Calculated properties

CaAuGaO4 (P212121) by DFT-r2SCAN => mass density 6.61 g/cm^3, decomposition energy ΔEd (compound minus competing phases) 75 meV/atom, cohesive energy 4.59 eV per atom
Zn4TiO5 (P6_3/mmc, #194) by r2SCAN+U => mass density 5.34 g/cm^3, decomposition energy ΔEd (compound minus competing phases) 207 meV/atom, density of states at the Fermi energy 0.14 per eV per atom
UCo5 (R-3m, #166) by DFT-r2SCAN => mass density 11.23 g/cm^3, decomposition energy ΔEd (compound minus competing phases) 35 meV/atom, cohesive energy 4.87 eV per atom, density of states at the Fermi energy 0.85 per eV per atom
La2YCuO5 (P21/m) by DFT-r2SCAN => mass density 5.53 g/cm^3, decomposition energy ΔEd (compound minus competing phases) 152 meV/atom, cohesive energy 6.41 eV per atom
CrO2 (Pbcn) by r2SCAN+U => mass density 4.96 g/cm^3, density of states at the Fermi energy 0.211 per eV per atom [lab value: CrO2 (P42/mnm): density 4.9 g/cm³]
tetragonal LiYO2 (I41/amd) by DFT-r2SCAN => mass density 4.16 g/cm^3, decomposition energy ΔEd (compound minus competing phases) 30 meV/atom, cohesive energy 5.98 eV per atom [lab value: LiYO2 (phase not stated): density 4.12 g/cm³]
Rh(NO2)3 (P6_3, #173) by DFT-r2SCAN => mass density 2.79 g/cm^3, decomposition energy ΔEd (compound minus competing phases) 20 meV/atom, cohesive energy 4.04 eV per atom
MnPO4 (C2/c, #15) by r2SCAN+U => mass density 3.76 g/cm^3, decomposition energy ΔEd (compound minus competing phases) -35 meV/atom [lab value: MnPO4 (purpurite, Pnma): density 3.4 g/cm³]
SrZr2NbN5 (C2/m, #12) by DFT-r2SCAN => mass density 5.96 g/cm^3, decomposition energy ΔEd (compound minus competing phases) 17 meV/atom, cohesive energy 6.35 eV per atom, density of states at the Fermi energy 0.08 per eV per atom
TiV2O4 (Fmm2, #42) by r2SCAN+U => mass density 4.81 g/cm^3
CrAgGe2 (P1, #1) by DFT-r2SCAN => mass density 6.78 g/cm^3, decomposition energy ΔEd (compound minus competing phases) 147 meV/atom, cohesive energy 3.39 eV per atom, density of states at the Fermi energy 0.27 per eV per atom
PtGeO3 (C2/c, #15) by DFT-r2SCAN => mass density 9.90 g/cm^3, decomposition energy ΔEd (compound minus competing phases) 82 meV/atom, cohesive energy 4.83 eV per atom, density of states at the Fermi energy 0.05 per eV per atom
ScTaO3S (Cm, #8) by r2SCAN+rVV10 => mass density 6.33 g/cm^3, decomposition energy ΔEd (compound minus competing phases) 76 meV/atom, cohesive energy 6.99 eV per atom
Zn3O2 (P42/mcm) by DFT-r2SCAN => mass density 3.72 g/cm^3, decomposition energy ΔEd (compound minus competing phases) 441 meV/atom, cohesive energy 2.89 eV per atom
CuIr2O5 (P2_1, #4) by DFT-r2SCAN => mass density 10.33 g/cm^3, decomposition energy ΔEd (compound minus competing phases) 72 meV/atom, cohesive energy 4.88 eV per atom, density of states at the Fermi energy 0.46 per eV per atom
Mg5Se3 (Cmcm, #63) by r2SCAN+rVV10 => mass density 3.52 g/cm^3, decomposition energy ΔEd (compound minus competing phases) 33 meV/atom, cohesive energy 3.22 eV per atom, density of states at the Fermi energy 0.08 per eV per atom
ZrTa5C2 (P2_1/m, #11) by DFT-r2SCAN => mass density 13.83 g/cm^3, decomposition energy ΔEd (compound minus competing phases) 49 meV/atom, cohesive energy 8.07 eV per atom, density of states at the Fermi energy 0.59 per eV per atom
HfFeCu2 (R3m, #160) by DFT-r2SCAN => mass density 10.88 g/cm^3, decomposition energy ΔEd (compound minus competing phases) 80 meV/atom, cohesive energy 4.82 eV per atom, density of states at the Fermi energy 0.63 per eV per atom
In3C2 (P2/m, #10) by DFT-r2SCAN => mass density 6.15 g/cm^3, cohesive energy 4.47 eV per atom, density of states at the Fermi energy 0.28 per eV per atom
Ti2VRu6Ge3 (I4/mmm) by DFT-PBEsol => mass density 9.99 g/cm^3, decomposition energy ΔEd (compound minus competing phases) -1 meV/atom, density of states at the Fermi energy 0.23 per eV per atom
Mg6Ti8N7 (P-3m1) by DFT-r2SCAN => mass density 3.77 g/cm^3, decomposition energy ΔEd (compound minus competing phases) 41 meV/atom, cohesive energy 5.17 eV per atom, density of states at the Fermi energy 0.42 per eV per atom
Ti4Mn2C5As (P63/mmc) by DFT-r2SCAN => mass density 5.69 g/cm^3, cohesive energy 6.19 eV per atom, density of states at the Fermi energy 0.227 per eV per atom
SrGa2GeN4 (P6_122, #178) by DFT-r2SCAN => mass density 5.69 g/cm^3, decomposition energy ΔEd (compound minus competing phases) 201 meV/atom, cohesive energy 4.31 eV per atom
YFeAl2 (Cmcm, #63) by DFT-r2SCAN => mass density 4.47 g/cm^3, decomposition energy ΔEd (compound minus competing phases) 105 meV/atom, cohesive energy 4.32 eV per atom, density of states at the Fermi energy 0.55 per eV per atom
NiPd2 (P-3m1, #164) by r2SCAN+rVV10 => mass density 11.02 g/cm^3, cohesive energy 4.61 eV per atom, density of states at the Fermi energy 0.538 per eV per atom
RuTa2O7 (Pmmm) by r2SCAN+rVV10 => mass density 7.60 g/cm^3, decomposition energy ΔEd (compound minus competing phases) 168 meV/atom, cohesive energy 6.73 eV per atom
Ag3Sn5Bi2 (Pm) by r2SCAN+rVV10 => mass density 7.49 g/cm^3, decomposition energy ΔEd (compound minus competing phases) 29 meV/atom, cohesive energy 3.16 eV per atom, density of states at the Fermi energy 0.15 per eV per atom
Na4RuO4 (I4/m, #87) by DFT-r2SCAN => mass density 3.48 g/cm^3, cohesive energy 3.79 eV per atom
Lu2ZrO5 (P-1, #2) by DFT-r2SCAN => mass density 8.35 g/cm^3, decomposition energy ΔEd (compound minus competing phases) 14 meV/atom, cohesive energy 7.39 eV per atom
K2NaFe3O6 (Cmc2_1, #36) by r2SCAN+U => mass density 3.14 g/cm^3, decomposition energy ΔEd (compound minus competing phases) 105 meV/atom
LuV2O6 (P-1, #2) by r2SCAN+U => mass density 5.89 g/cm^3, decomposition energy ΔEd (compound minus competing phases) 65 meV/atom
CsHgBi (P2_1/m, #11) by DFT-r2SCAN => mass density 6.41 g/cm^3, decomposition energy ΔEd (compound minus competing phases) 57 meV/atom, cohesive energy 1.50 eV per atom